compound  symmetry  functional  formation energy from the elements [eV/atom]  experiment
Ta2CSe  P3m1  DFT-r2SCAN  -0.79  -
Co4UB4  P42/nmc  DFT-r2SCAN  -0.34  -
RbZrTi4NbSi10As2  Pmm2  DFT-r2SCAN  -0.61  -
ZnCuAgSiS4  Pc  DFT-HSE06  -0.66  -
TaYLaLiO6  Pc  DFT-r2SCAN  -3.40  -
NiYbH3  Pm-3m  DFT-r2SCAN  -0.55  -
Al2CdCsAs3  Ama2  DFT-r2SCAN  -0.57  -
Pb4Ho3InO14  R-3m  DFT-r2SCAN  -2.04  -
MnFe3GeAs3  Pm  DFT-r2SCAN  -0.11  -
Cs8As2Se7  P-1  r2SCAN+rVV10  -1.11  -
Y2Ba2O5  C2/m  DFT-r2SCAN  -3.35  -
BiAsO3  P-1  r2SCAN+rVV10  -1.29  -
TiCo2La2Sr4O11  Immm  DFT-r2SCAN  -2.93  -
AgIO4  I41/a  DFT-r2SCAN  -0.16  -
B1 AgCl  -  r2SCAN+rVV10  -0.67  formation enthalpy -127 kJ/mol, or -0.6581 eV/atom (cubic, 298 K)
Mg3B4  Immm  DFT-r2SCAN  -0.06  -